Computed values

| crystal | case | theory | remark | ¹⁷O C_Q [MHz] | quadrupolar asymmetry parameter ηQ |
|---|---|---|---|---|---|
| a-InGaZnO4 cooled at a rate of 270 × 10¹² K/s | O atom (bonded to 2 In and 2 Ga at 1.86 to 2.50 Å), defect-free quenched configuration #2 | DFT-r2SCAN | such values missed their lab check; a learned potential made the glass | 3.63 | 0.88 |